Computed values

1. MoRe3 (space group P-6m2): SCAN (remark: doubtful: it includes the strain energy of another functional's geometry) E_form 0.15 eV atom⁻¹
2. orthorhombic Pb4CGe3 (space group Amm2, #38): DFT-PBEsol E_form 0.66 eV atom⁻¹
3. monoclinic LuBiTa2Se8 (space group Cm, #8): DFT (r2SCAN) (remark: doubtful: it includes the strain energy of another functional's geometry) E_form -0.80 eV atom⁻¹
4. NbMoS4 (space group Pm): PBE+D3(BJ) E_form -1.10 eV atom⁻¹
5. rhombohedral In3B2P2As3 (space group R3m, #160): MACE-MPA-0 (machine-learned potential) E_form 0.14 eV atom⁻¹
6. rhombohedral AgSbO3 (silver antimonate) (space group R-3c, #167): DFT-PBEsol E_form -0.95 eV atom⁻¹
7. H4FeNiO4 (space group P2/m): r2SCAN+rVV10 (remark: doubtful: it includes the strain energy of another functional's geometry) E_form -1.12 eV atom⁻¹
8. rhombohedral IrCu (space group R-3m, #166): LAK E_form 0.05 eV atom⁻¹
9. Zn2SiO4 (space group I-42d): DFT (LDA) (remark: doubtful: it includes the strain energy of another functional's geometry) E_form -2.30 eV atom⁻¹; vs observed: Zn2SiO4 (phenakite type, R-3): formation enthalpy = -1636.8 kJ/mol
10. rhombohedral AlGaMgO4 (space group R3m, #160): DFT (r2SCAN) E_form -2.66 eV atom⁻¹
11. tetragonal Sr2CaTa3O9 (space group P4/mmm, #123): DFT-PBEsol E_form -2.93 eV atom⁻¹
12. tetragonal Sr3ZnFe2O6 (space group P4/mmm, #123): DFT (LDA) E_form -2.24 eV atom⁻¹
13. GaAlAsSb (space group R3m): DFT (LDA) E_form -0.28 eV atom⁻¹
14. GaSbSeTe2 (space group C2/m): DFT (LDA) E_form -0.19 eV atom⁻¹
15. monoclinic TiPt2NiSi4 (space group Pm, #6): DFT-PBE E_form -0.55 eV atom⁻¹
16. monoclinic Ti2MoFe (space group P2/m, #10): DFT-PBE E_form -0.06 eV atom⁻¹
17. rhombohedral Sb2Al3As5 (space group R3m, #160): DFT-PBE E_form -0.17 eV atom⁻¹
18. orthorhombic BaPbTi2O6 (space group Amm2, #38): SevenNet-0 (machine-learned potential) E_form -2.74 eV atom⁻¹
19. tetragonal ordered Sn0.5Si0.5C (space group P-4m2, #115): LAK (remark: doubtful: it includes the strain energy of another functional's geometry) E_form 0.36 eV atom⁻¹
20. VSn3S7Se (space group P3m1): PBE+D3(BJ) E_form -0.56 eV atom⁻¹
21. trigonal Ni2AuIn2 (space group P3m1, #156): PET-OMat-S (machine-learned potential) E_form -0.15 eV atom⁻¹
22. SrLaAlO4 (space group I4mm): DFT (r2SCAN) E_form -3.50 eV atom⁻¹
23. monoclinic Ta5CrC3Si3 (space group Cm, #8): DFT-PBEsol E_form -0.35 eV atom⁻¹
24. AuAgPd2In2 (space group P-6m2): DFT-PBE E_form -0.25 eV atom⁻¹